At the r²SCAN level, CoIrSi (space group P4/nmm) (remark: doubtful: a missing or small moment may come from starting with too little spin, or none) shows a ΔE<sub>f</sub> of -0.35 eV per atom.

At the GGA-PBEsol level, Ca4AgAuN2 (space group Amm2) (1 + 1 superlattice) shows a ΔE<sub>f</sub> of -0.76 eV per atom.

At the r²SCAN level, Mo2IrCo (space group I4/mmm) shows a ΔE<sub>f</sub> of -0.07 eV per atom.

At the MS2 level, Cu<sub>2</sub>Al<sub>2</sub>Rh (space group P4/m) (superlattice period 1 + 1) (remark: doubtful: it includes the strain energy of another functional's geometry) shows a ΔE<sub>f</sub> of -0.45 eV per atom.

According to mBEEF, ordered Zr<sub>0.5</sub>Ti<sub>0.5</sub>MnCo (space group Imm2) (superlattice period 1 + 1) (remark: doubtful: it includes the strain energy of another functional's geometry) has a ΔE<sub>f</sub> of -0.19 eV per atom.

According to BEEF-vdW, AgCuY<sub>2</sub>O<sub>4</sub> (space group P-6m2) (superlattice period 1 + 1) has a ΔE<sub>f</sub> of -2.43 eV per atom.

At the r²SCAN level, Sc<sub>2</sub>C (discandium carbide) (space group Fd-3m) shows a ΔE<sub>f</sub> of -0.63 eV per atom.

According to MACE-MPA-0 (machine-learned potential), InCuAuNi (space group P4<sub>2</sub>/mmc) has a ΔE<sub>f</sub> of -0.07 eV per atom.

At the SevenNet-0 (machine-learned potential) level, RuNiSrSiGe (space group Imm2) (superlattice period 1 + 1) shows a ΔE<sub>f</sub> of -0.62 eV per atom.

According to RPA@r²SCAN, RuSi<sub>2</sub> (space group P4/mmm) has a ΔE<sub>f</sub> of -0.35 eV per atom. Experiment gives RuSi2 (phase not stated) a formation enthalpy of -16 kcal/mol (298 K).

At the GGA-PBEsol level, Ba4Pt2AuZn (space group P-6m2) shows a ΔE<sub>f</sub> of -0.55 eV per atom.

According to RPA@r²SCAN, GaRh<sub>2</sub>Mo (space group I4/mmm) (remark: doubtful: it includes the strain energy of another functional's geometry) has a ΔE<sub>f</sub> of -0.34 eV per atom.

According to vdW-DF2, MoCrP<sub>2</sub> (space group P-6m2) (superlattice period 2 + 2) (remark: doubtful: it includes the strain energy of another functional's geometry) has a ΔE<sub>f</sub> of -0.23 eV per atom.

According to optB88-vdW, L12 Rh<sub>3</sub>Ta (remark: doubtful: it includes the strain energy of another functional's geometry) has a ΔE<sub>f</sub> of -0.59 eV per atom.

According to GGA-PBEsol, Ag2SiSSe2 (space group Cmc21) has a ΔE<sub>f</sub> of -0.27 eV per atom.

At the DFT-LDA level, ordered PbSn<sub>2</sub>S<sub>2</sub>Te<sub>0.5</sub>Se<sub>0.5</sub> (space group Cm) (superlattice period 1 + 1) (remark: doubtful: it includes the strain energy of another functional's geometry) shows a ΔE<sub>f</sub> of -0.41 eV per atom.

According to r²SCAN, Al<sub>2</sub>Zn<sub>2</sub>Y (space group P4/nmm) has a ΔE<sub>f</sub> of -0.44 eV per atom.

According to HSE, Cs2LuScTe4 (space group R-3m) (1 + 1 superlattice) has a ΔE<sub>f</sub> of -1.49 eV per atom.

At the MACE-MPA-0+D3(BJ) (machine-learned potential) level, CaO (burnt lime) shows a ΔE<sub>f</sub> of -3.25 eV per atom. Experimentally, CaO (Fm-3m) has a formation enthalpy of -151.9 kcal/mol, or -3.294 eV/atom (cubic).

At the r²SCAN level, HfZrNb2 (space group Cmm2) shows a ΔE<sub>f</sub> of 0.10 eV per atom.

According to SevenNet-l3i5 (machine-learned potential), Nb2B3 (space group Cmcm) has a ΔE<sub>f</sub> of -0.75 eV per atom.

At the GGA-PBEsol level, Zr<sub>6</sub>PbCd (space group P4/nmm) (superlattice period 2 + 2) shows a ΔE<sub>f</sub> of -0.16 eV per atom.

At the MACE-MPA-0 (machine-learned potential) level, SnPb<sub>3</sub>Se<sub>2</sub>Te<sub>2</sub> (space group Cm) shows a ΔE<sub>f</sub> of -0.46 eV per atom.

According to SevenNet-l3i5 (machine-learned potential), TaRh (space group P4/mmm) has a ΔE<sub>f</sub> of -0.45 eV per atom.